- Rh in Fm$\bar{3}$m, Ni solute substituting for Rh at the 60° dislocation with Burgers vector 1/2⟨110⟩, Burgers vector b = 1/2⟨110⟩, ξ = ⟨110⟩, glide on (111), linear defect density of 1 per 8.0 Å: DFT (PBEsol) distance from Ni to its nearest atom (in the bulk) 2.65 Å, Löwdin charge of Ni (in the bulk) 0.41 e
- Ge in Fd$\bar{3}$m, Ge-site Ni impurity at the 30-degree Shockley partial dislocation, Burgers vector 1/6⟨112⟩, line along ⟨110⟩, glide plane (111), core structure: glide set, with its core atoms paired along the line, one defect per 16.1 Å of line: r2SCAN meta-GGA distance from Ni to its nearest atom (in the bulk, charge -1) 2.3 Å, Löwdin charge of Ni (in the bulk, charge -1) 0.66 e, Hirshfeld moment of Ni (in the bulk, charge -1) 1.02 μB
- Cu in Fm$\bar{3}$m, Ni solute substituting for Cu at the edge dislocation with Burgers vector 1/2⟨110⟩, Burgers vector b = 1/2⟨110⟩, ξ = ⟨112⟩, glide on (111), linear defect density of 1 per 8.7 Å: DFT (PBEsol) distance from Ni to its nearest atom (at the core) 2.43 Å, Löwdin charge of Ni (at the core) 0.00 e, distance of its best site from the core's centre 5.6 Å, excess Voronoi volume of its best site in the clean core -2.6 %